Relaxed structures from a DFT study of Si on P's site at the In core of the 90° Shockley partial in InP (F-43m)

They can include metastable forms and reference structures, such as a clean host or a free molecule. Learned potentials proposed many of the starting structures, and made any amorphous part.

The defect in the dipole's cell (In288P287Si, charge +3), relaxed in r2SCAN:
576
Lattice="20.4103 -20.5032 0.021 22.9027 20.5032 -0.0398 0 0 16.707" pbc="T T T"
P 21.228 -17.526 0.017
In 23.61 -16.645 0.028
P 16.284 -14.111 0.014
P 23.506 -14.091 0.014
In 18.699 -13.252 0.012
In 25.873 -13.17 0.007
P 11.418 -10.692 0.027
In 30.709 -6.412 0.014
In 9.01 -6.333 0.023
P 37.711 -3.928 -0.003
P 30.79 -3.85 0
P 9.014 -3.743 0.029
In 3.995 -2.986 0.022
In 1.144 0.428 0.02
P 36.883 2.924 -0.006
P 7.91 3.125 -0.002
In 39.299 3.835 -0.022
P 17.39 6.381 -0.011
P 24.588 6.426 -0.016
P 31.874 6.35 0.038
In 34.303 7.227 -0.005
In 19.792 7.253 -0.017
In 27.015 7.274 -0.005
P 12.653 9.819 -0.017
P 19.83 9.807 -0.005
P 27.065 9.839 -0.007
In 15.051 10.645 0.025
In 22.23 10.682 -0.014
In 29.488 10.699 0.01
P 22.195 13.242 -0.017
P 29.491 13.276 -0.009
In 17.407 14.03 -0.008
In 24.601 14.098 -0.018
P 24.487 16.658 -0.031
In 19.659 17.49 -0.029
P 3.59 -0.441 0.099
In 8.097 0.618 0.091
In 31.859 3.772 0.108
P 15.017 13.187 0.082
In 33.197 -3.081 0.284
P 33.945 -0.613 0.902
P 36.019 -0.631 1.743
P 15.662 -0.436 1.924
P 12.795 -3.833 2.02
In 15.263 -2.981 2.04
P 30.044 -0.489 1.994
P 22.936 -0.433 2.018
In 18.106 0.417 1.999
In 40.878 0.439 2.049
In 25.379 0.454 1.969
In 11.361 0.669 2.007
P 18.445 2.96 2.048
P 25.686 2.999 2.048
In 9.043 7.345 2.041
P 17.636 -17.52 2.096
In 20.04 -16.654 2.106
P 19.914 -14.102 2.099
P 27.07 -14.008 2.089
In 15.03 -13.297 2.104
In 22.312 -13.237 2.102
P 15.041 -10.719 2.101
P 22.285 -10.682 2.087
P 29.443 -10.629 2.077
In 17.465 -9.853 2.091
In 31.859 -9.867 2.082
In 10.212 -9.795 2.118
In 24.677 -9.803 2.089
P 17.527 -7.284 2.081
P 24.721 -7.251 2.076
P 31.852 -7.337 2.085
P 10.24 -7.205 2.112
In 12.693 -6.398 2.069
In 19.95 -6.424 2.076
In 27.117 -6.397 2.078
P 20.103 -3.861 2.064
P 5.282 -3.803 2.112
P 27.226 -3.843 2.062
In 36.528 -3.142 2.1
In 22.526 -2.975 2.057
In 29.626 -3.029 2.083
In 7.716 -2.933 2.124
P 4.394 2.983 2.091
P 11.334 3.178 2.118
In 35.545 3.703 2.08
In 20.858 3.847 2.051
In 28.149 3.825 2.063
In 13.765 3.921 2.051
In 6.717 3.967 2.095
P 35.505 6.299 2.071
P 20.981 6.401 2.069
P 28.23 6.391 2.076
P 13.819 6.454 2.07
In 30.668 7.227 2.13
In 16.228 7.26 2.074
In 23.389 7.28 2.071
P 16.243 9.801 2.104
P 23.437 9.839 2.075
P 30.701 9.81 2.097
In 18.638 10.66 2.083
In 25.851 10.699 2.077
P 18.597 13.21 2.088
P 25.836 13.265 2.071
In 20.985 14.082 2.073
In 28.254 14.129 2.077
P 20.862 16.638 2.058
In 23.25 17.505 2.055
P 22.885 20.053 2.064
In 34.236 -6.527 2.217
In 4.831 0.448 2.16
P 33.028 2.881 2.247
P 7.36 -0.363 2.292
P 34.177 -3.994 2.407
In 32.351 0.414 2.642
In 28.821 0.432 4.028
In 37.103 0.419 3.994
P 16.45 -3.836 4.149
P 23.686 -3.841 4.148
In 11.62 -2.973 4.122
In 18.912 -2.999 4.148
In 26.091 -2.972 4.147
P 12.293 -0.463 4.069
P 19.304 -0.453 4.088
P 26.429 -0.427 4.112
P 39.59 -0.445 4.063
In 14.683 0.443 4.075
In 21.755 0.438 4.106
P 14.913 2.987 4.119
P 22.044 2.987 4.136
P 36.854 2.959 4.15
In 39.295 3.821 4.136
In 17.313 3.852 4.135
In 24.476 3.859 4.135
P 24.476 16.652 4.145
In 19.659 17.52 4.134
P 21.239 -17.528 4.192
In 23.624 -16.653 4.206
P 16.279 -14.125 4.186
P 23.505 -14.103 4.19
In 18.695 -13.261 4.185
In 25.881 -13.214 4.197
P 11.42 -10.702 4.199
P 18.68 -10.701 4.176
P 25.849 -10.671 4.179
In 13.842 -9.825 4.188
In 21.089 -9.837 4.175
In 28.24 -9.833 4.17
P 21.144 -7.277 4.162
P 28.249 -7.299 4.167
P 13.884 -7.243 4.183
In 30.665 -6.575 4.18
In 16.324 -6.41 4.161
In 23.545 -6.397 4.162
In 9.034 -6.285 4.201
P 30.646 -4.056 4.157
P 37.722 -3.904 4.2
P 9.067 -3.666 4.215
In 3.979 -2.996 4.191
P 3.618 -0.444 4.211
In 1.184 0.43 4.168
P 29.342 2.95 4.175
P 7.845 3.133 4.189
In 10.178 4.083 4.202
P 31.87 6.342 4.242
P 17.399 6.399 4.163
P 24.595 6.418 4.152
P 10.227 6.589 4.151
In 34.305 7.213 4.166
In 12.648 7.322 4.152
In 19.801 7.26 4.157
In 27.021 7.275 4.159
P 19.832 9.81 4.167
P 27.074 9.844 4.162
P 12.646 9.851 4.164
In 15.059 10.629 4.199
In 22.23 10.682 4.164
In 29.498 10.714 4.176
P 22.193 13.238 4.16
P 29.513 13.3 4.165
In 17.409 14.046 4.181
In 24.597 14.094 4.157
In 31.843 3.764 4.33
P 15.038 13.162 4.257
In 32.934 -3.116 4.485
In 8.366 0.639 4.478
P 32.253 -0.629 5.122
In 10.848 0.695 5.783
P 30.171 -0.623 5.938
P 36.137 -0.506 6.138
P 17.538 -7.273 6.244
In 19.959 -6.417 6.248
P 20.11 -3.855 6.23
P 27.191 -3.875 6.248
In 29.588 -3.115 6.23
In 22.532 -2.971 6.236
P 15.753 -0.479 6.191
P 22.899 -0.426 6.215
In 18.222 0.425 6.201
In 40.847 0.421 6.153
In 25.323 0.467 6.22
P 18.458 2.975 6.232
P 25.66 3.008 6.235
P 11.398 3.137 6.212
In 13.777 3.933 6.164
In 20.879 3.851 6.231
In 28.11 3.854 6.233
P 20.985 6.404 6.244
P 13.83 6.46 6.231
In 16.235 7.274 6.249
In 23.396 7.271 6.242
P 25.814 13.24 6.246
In 20.989 14.095 6.245
In 28.228 14.09 6.248
P 20.86 16.653 6.226
In 23.249 17.517 6.231
P 22.892 20.068 6.206
P 17.611 -17.533 6.267
In 20.023 -16.671 6.277
P 19.904 -14.115 6.275
P 27.07 -14.037 6.296
In 15.074 -13.256 6.277
In 22.303 -13.249 6.277
P 15.062 -10.69 6.269
P 22.278 -10.693 6.266
P 29.44 -10.619 6.27
In 31.857 -9.854 6.282
In 10.216 -9.8 6.287
In 17.483 -9.838 6.262
In 24.668 -9.811 6.264
P 24.709 -7.261 6.254
P 31.853 -7.32 6.291
P 10.235 -7.206 6.288
In 12.675 -6.358 6.276
In 27.107 -6.424 6.256
P 5.223 -3.854 6.279
P 12.742 -3.759 6.296
In 36.523 -3.052 6.273
In 7.631 -2.96 6.282
In 15.25 -3.029 6.263
P 4.376 2.984 6.286
In 35.639 3.828 6.28
In 6.721 3.924 6.3
P 28.217 6.412 6.256
P 35.555 6.387 6.256
In 30.654 7.252 6.306
In 9.03 7.356 6.253
P 16.247 9.811 6.288
P 23.432 9.828 6.25
P 30.696 9.828 6.272
In 18.645 10.658 6.256
In 25.846 10.678 6.251
P 18.608 13.205 6.261
In 34.247 -6.519 6.36
P 7.063 -0.451 6.393
In 4.674 0.436 6.351
P 33.215 2.933 6.429
P 34.202 -3.979 6.48
In 33.853 0.46 6.818
P 10.8 -0.388 8.174
P 26.617 -0.417 8.236
In 29.116 0.442 8.178
In 37.38 0.393 8.171
P 13.901 -7.264 8.338
P 21.146 -7.269 8.339
P 28.302 -7.225 8.349
In 16.342 -6.44 8.339
In 23.549 -6.389 8.341
P 16.491 -3.872 8.323
P 23.697 -3.828 8.326
In 18.939 -3.008 8.323
In 11.316 -2.945 8.312
In 26.103 -2.945 8.329
P 19.331 -0.462 8.305
P 39.774 -0.459 8.289
In 21.752 0.443 8.308
In 15.067 0.672 8.278
P 36.883 2.922 8.347
P 22.047 2.989 8.323
P 29.374 2.98 8.302
P 14.899 3.144 8.318
In 39.299 3.829 8.331
In 17.358 3.904 8.324
In 24.474 3.871 8.326
In 10.236 3.984 8.294
P 17.412 6.437 8.342
P 24.587 6.423 8.338
P 10.237 6.507 8.321
In 34.303 7.227 8.349
In 12.646 7.284 8.323
In 19.821 7.278 8.336
In 27.013 7.266 8.348
P 12.652 9.814 8.336
P 19.836 9.826 8.349
P 27.054 9.828 8.346
In 22.236 10.69 8.339
P 22.193 13.246 8.337
P 29.458 13.247 8.346
In 17.407 14.03 8.345
In 24.598 14.097 8.335
P 24.477 16.655 8.322
In 19.661 17.489 8.324
P 21.22 -17.53 8.371
In 23.602 -16.65 8.385
P 16.286 -14.118 8.367
P 23.504 -14.094 8.369
In 18.701 -13.256 8.365
In 25.872 -13.175 8.364
P 11.416 -10.691 8.38
P 18.682 -10.695 8.353
P 25.868 -10.632 8.353
In 13.845 -9.84 8.358
In 21.09 -9.831 8.353
In 28.26 -9.769 8.351
In 8.969 -6.38 8.377
In 30.71 -6.412 8.367
P 37.712 -3.928 8.351
P 8.889 -3.805 8.385
P 30.791 -3.849 8.353
In 3.981 -2.989 8.375
In 1.135 0.424 8.374
In 8.269 0.431 8.442
P 7.925 2.992 8.351
P 31.874 6.351 8.391
In 15.049 10.644 8.378
In 29.476 10.677 8.364
P 15.017 13.186 8.435
P 3.573 -0.447 8.454
In 31.858 3.772 8.461
In 33.198 -3.082 8.638
P 33.946 -0.614 9.255
P 36.02 -0.632 10.097
P 12.743 -3.776 10.322
P 30.042 -0.489 10.347
In 25.377 0.455 10.326
In 11.499 0.681 10.312
P 27.071 -14.041 10.433
P 15.045 -10.725 10.443
P 22.285 -10.683 10.441
P 29.44 -10.628 10.43
In 17.468 -9.858 10.443
In 31.857 -9.871 10.435
In 24.675 -9.8 10.441
P 17.534 -7.288 10.432
P 31.852 -7.34 10.438
P 24.721 -7.249 10.43
In 12.674 -6.37 10.399
In 19.955 -6.424 10.428
In 27.117 -6.395 10.433
P 20.11 -3.859 10.417
P 27.226 -3.841 10.417
In 15.247 -3.02 10.376
In 22.532 -2.971 10.412
In 29.627 -3.028 10.437
P 15.754 -0.467 10.383
P 22.931 -0.427 10.383
In 18.217 0.428 10.401
In 40.878 0.436 10.406
P 4.392 2.977 10.441
P 18.461 2.977 10.412
P 25.685 2.999 10.404
P 11.357 3.17 10.429
In 35.544 3.702 10.433
In 28.148 3.824 10.418
In 6.733 3.922 10.407
In 20.878 3.856 10.412
P 35.504 6.298 10.425
P 20.987 6.408 10.425
P 28.229 6.39 10.431
P 13.824 6.47 10.425
In 9.029 7.349 10.392
In 16.236 7.272 10.44
In 23.395 7.281 10.427
P 23.435 9.839 10.43
In 18.64 10.665 10.44
In 25.849 10.694 10.433
P 18.598 13.214 10.443
P 25.825 13.258 10.427
In 20.986 14.084 10.429
In 28.241 14.117 10.437
P 20.862 16.639 10.415
In 23.25 17.505 10.413
P 22.884 20.053 10.425
P 17.633 -17.523 10.451
In 20.037 -16.656 10.461
P 19.913 -14.104 10.454
In 15.031 -13.303 10.453
In 22.31 -13.238 10.455
In 10.212 -9.798 10.474
P 10.231 -7.205 10.463
P 5.25 -3.819 10.471
In 36.529 -3.144 10.454
In 7.666 -2.928 10.51
In 4.825 0.44 10.51
In 13.773 3.947 10.467
In 30.668 7.225 10.485
P 16.244 9.81 10.46
P 30.7 9.807 10.452
In 34.236 -6.529 10.571
P 7.305 -0.373 10.649
P 33.027 2.881 10.6
P 34.177 -3.995 10.761
In 32.351 0.414 10.994
In 37.102 0.419 12.348
P 12.325 -0.477 12.355
P 39.589 -0.445 12.42
In 28.821 0.432 12.382
P 21.238 -17.528 12.547
P 16.279 -14.125 12.539
P 23.505 -14.104 12.543
In 18.694 -13.262 12.539
In 25.882 -13.216 12.53
P 18.68 -10.701 12.531
P 25.849 -10.673 12.526
In 13.843 -9.83 12.522
In 21.088 -9.836 12.528
In 28.24 -9.834 12.525
P 21.144 -7.277 12.516
P 28.249 -7.3 12.521
P 13.886 -7.25 12.494
In 30.665 -6.576 12.533
In 16.324 -6.413 12.509
In 23.545 -6.396 12.516
P 30.646 -4.056 12.51
P 16.452 -3.839 12.485
P 23.686 -3.84 12.503
In 11.626 -2.987 12.488
In 18.913 -3 12.495
In 26.09 -2.972 12.503
P 19.305 -0.452 12.512
P 26.428 -0.427 12.469
In 1.183 0.429 12.53
In 21.756 0.439 12.483
In 14.696 0.452 12.51
P 29.342 2.95 12.53
P 14.914 2.994 12.506
P 22.043 2.987 12.502
P 36.854 2.959 12.504
P 7.851 3.12 12.522
In 39.294 3.82 12.491
In 17.316 3.854 12.508
In 24.476 3.859 12.494
In 10.181 4.071 12.541
P 17.4 6.4 12.523
P 24.595 6.419 12.51
P 10.231 6.578 12.486
In 34.304 7.211 12.52
In 12.647 7.323 12.515
In 19.803 7.26 12.515
In 27.021 7.275 12.515
P 19.832 9.811 12.523
P 27.074 9.844 12.518
P 12.645 9.852 12.519
In 22.231 10.682 12.52
In 29.498 10.715 12.532
P 22.193 13.238 12.516
P 29.513 13.3 12.52
In 17.409 14.046 12.538
In 24.597 14.094 12.515
P 24.476 16.651 12.506
In 19.658 17.52 12.49
In 23.624 -16.655 12.552
P 11.42 -10.704 12.553
In 9.035 -6.284 12.559
P 37.721 -3.904 12.556
P 9.069 -3.664 12.569
In 3.978 -2.994 12.557
P 3.615 -0.443 12.572
P 31.87 6.342 12.598
In 15.058 10.629 12.558
P 15.038 13.162 12.612
In 31.843 3.763 12.685
In 32.934 -3.117 12.838
In 8.402 0.625 12.783
P 32.253 -0.63 13.474
In 10.857 0.647 14.135
P 30.171 -0.624 14.291
P 36.136 -0.506 14.492
In 40.846 0.424 14.51
P 11.387 3.126 14.535
P 17.612 -17.53 14.622
In 20.024 -16.669 14.631
P 19.904 -14.113 14.629
P 27.071 -14.014 14.637
In 15.073 -13.252 14.628
In 22.303 -13.248 14.629
P 15.058 -10.686 14.615
P 22.278 -10.692 14.619
P 29.444 -10.627 14.62
In 31.857 -9.853 14.636
In 10.215 -9.799 14.642
In 17.479 -9.835 14.614
In 24.668 -9.814 14.613
P 17.532 -7.27 14.597
P 24.708 -7.264 14.606
P 31.852 -7.319 14.645
P 10.244 -7.208 14.638
In 12.697 -6.4 14.604
In 19.955 -6.417 14.6
In 27.107 -6.427 14.611
P 20.103 -3.857 14.583
P 27.191 -3.878 14.602
P 5.257 -3.835 14.637
P 12.795 -3.834 14.604
In 29.588 -3.117 14.583
In 36.522 -3.051 14.627
In 15.264 -3.003 14.595
In 22.525 -2.975 14.591
P 15.678 -0.455 14.643
P 22.903 -0.431 14.582
In 18.123 0.418 14.609
In 25.324 0.466 14.579
P 4.381 2.986 14.634
P 18.443 2.962 14.599
P 25.661 3.008 14.592
In 20.86 3.844 14.594
In 35.639 3.828 14.634
In 13.772 3.921 14.583
In 28.11 3.854 14.589
In 6.712 3.956 14.605
P 20.98 6.399 14.602
P 28.218 6.413 14.611
P 35.555 6.387 14.61
P 13.828 6.454 14.586
In 9.044 7.346 14.598
In 16.231 7.266 14.616
In 23.391 7.271 14.599
P 16.247 9.805 14.644
P 23.434 9.829 14.605
P 30.697 9.829 14.627
In 18.644 10.654 14.613
In 25.849 10.684 14.607
P 18.608 13.202 14.616
P 25.826 13.248 14.602
In 20.989 14.094 14.601
In 28.242 14.105 14.607
P 20.86 16.652 14.582
In 23.249 17.518 14.589
P 22.89 20.068 14.566
In 34.247 -6.518 14.715
In 7.681 -2.957 14.669
P 7.109 -0.432 14.743
In 4.688 0.439 14.699
In 30.653 7.254 14.661
P 34.201 -3.978 14.834
P 33.215 2.933 14.783
In 33.852 0.46 15.172
Si 11.661 -0.364 16.416
In 29.119 0.44 16.531
In 37.378 0.395 16.524
P 39.771 -0.459 16.643
P 26.623 -0.42 16.589
In 14.284 0.457 16.612
In 10.288 3.979 16.65
P 18.677 -10.691 16.707
P 25.869 -10.628 16.705
In 13.848 -9.845 16.713
In 21.088 -9.83 16.706
In 28.265 -9.775 16.703
P 13.904 -7.275 16.694
P 21.141 -7.269 16.693
P 28.303 -7.23 16.702
In 16.337 -6.428 16.693
In 23.546 -6.394 16.694
P 16.48 -3.866 16.677
P 23.694 -3.833 16.679
In 18.923 -3.011 16.677
In 11.51 -2.927 16.672
In 26.1 -2.948 16.682
P 19.317 -0.468 16.663
In 21.731 0.44 16.663
P 14.85 2.977 16.671
P 22.044 2.986 16.677
P 29.376 2.979 16.655
In 17.264 3.828 16.68
In 24.469 3.872 16.68
P 10.245 6.506 16.673
In 12.653 7.29 16.678
